First-principles data

a-InGaZnO4, H on metal at interstitial H (charge -1) | LAK on r2SCAN geometries (remark: such values missed their lab check, which had only other elements; a learned potential made the glass; some sites aren't minima in HSE06; some sites include a lasting rearrangement of the glass; most sites probably have a lower form) | size of the quadrupole coupling C_Q of ²H (mean over the 9 sites where it's bonded to 2 In) 0.060 MHz | size of the quadrupole coupling C_Q of ²H (mean over the 7 sites where it's bonded to 1 In and 1 Ga) 0.062 MHz | size of the quadrupole coupling C_Q of ²H (mean over the 12 sites where it's bonded to 1 In and 1 Zn) 0.065 MHz | size of the quadrupole coupling C_Q of ²H (mean over the 10 sites where it's bonded to 2 Zn) 0.065 MHz